Calculated properties

ScY (R-3m) by r2SCAN (remark: doubtful: it includes the strain energy of another functional's geometry) => formation energy per atom 0.10 eV atom⁻¹
rhombohedral Pb₄SnSe₅ (R-3m) by PBE => formation energy per atom -0.54 eV atom⁻¹